Calculated properties

crystal	space group	system	method	remark	result	measured
MnSiY	P4/nmm, no. 129	-	PW91	-	magnetic moment per atom 0.60 μ_B/atom	-
ordered MoS0.5SeTe0.5	P3m1, no. 156	-0.8% biaxial strain in the (0001) plane	MACE-MPA-0+D3(BJ) (machine-learned potential)	-	lowest zone-center optical phonon frequency (negative if imaginary) 18.62 1/cm	-
MnP-type PdSi	Pnma	-	DFT (PBE)	doubtful: it includes the strain energy of another functional's geometry	E_form -0.50 eV/atom	formation enthalpy = -54 kJ/mol, or -0.28 eV/atom
ordered W0.5Mo0.5O3	Cmm2, no. 35	+1% uniaxial strain along [100]	DFT (PBE)	-	total energy per atom referenced to zero strain 0.532 meV atom⁻¹; uniaxial tensile stress (negative in compression) 1.245 GPa	-
CoNiSi	F-43m	-	DFT (PBE)	-	E_form -0.02 eV/atom	-
Mo2N5Zr3	R-3m, no. 166	at 6 GPa	DFT (PBEsol)	-	density of states within about 0.2 eV of the Fermi energy 0.477 states/eV per atom	-
MoNbSe2Te2	-	free-standing 2D crystal, -1.5% biaxial strain in its plane	r2SCAN+rVV10	-	density of states within about 0.2 eV of the Fermi energy 0.423 states/eV per atom	-
HfO9Pb3Ti2	Cmmm, no. 65	at 8 GPa	SevenNet-l3i5 (machine-learned potential)	-	cell volume per atom 12.6 A^3/atom	-
ordered Sn0.2Si0.8C	I-4, no. 82	-	DFT (PBEsol)	-	cell volume per atom 11.3 A^3/atom	-
lanthanum scandate	P-3m1, no. 164	-	MACE-MPA-0+D3(BJ) (machine-learned potential)	-	lowest zone-center optical phonon frequency (negative if imaginary) 73.88 1/cm	-
As3Ga2In4P3	Cm, no. 8	-1.5% biaxial strain in the (001) plane, other dimensions held	HSE06@PBE	-	calculated minimum vertical band gap 1.129 eV	-
B2Fe3Ni	Cmcm, no. 63	+2% biaxial strain in the (001) plane	DFT (r2SCAN)	-	longest Fe bond length in the first coordination shell 2.789 Å; strain component in the direction normal to (001) -1.779 %	-